First-principles data

Calculations on Pd_i diffusion in zircon-type HfSiO4 (path: the lowest for long-range travel along one line, charge 0) with DFT (PBEsol) (remark: not checked against measurements) yield a migration barrier of 0.15 eV, a migration volume (positive if pressure raises the barrier) of -0.5 Å³, a slope of the migration barrier with tensile biaxial strain in the (001) plane of 0 meV/% and a slope of the migration barrier with tensile strain under uniaxial stress along [100] of 0 meV/%.
Calculations on the etch step *TaBr + *Br → TaBr2(g) (the Ta is an adatom, and takes Br from the terrace) on Ta(110) with 0.8 Br per nm² on its terrace (1.23 nm² cell) with rev-vdW-DF2//r2SCAN+rVV10 (remark: not checked against measurements; its electronic state is in doubt; the open-shell product is less sure) yield an overall barrier (largest rise from any state to a later one, desorption included) of 6.23 eV.